Simulation summary

slab model of the tetragonal HfO2 (101) surface (P42/nmc, free-standing, 6 cation layers), both faces clean, 1 O vacancy and 1 substitutional Ca (Hf site, mid-film) per 45 Å² cell, (hkl) in the 3.6 × 3.6 × 5.2 Å setting
functional: PBEsol on r2SCAN+rVV10 geometries
remark: not checked against measurements; the doped film is only metastable
solution energy (taking up rock-salt CaO and giving off monoclinic HfO2): -0.097 eV per Ca
doping-induced change in vacuum-level offset (absolute value): 0.22 eV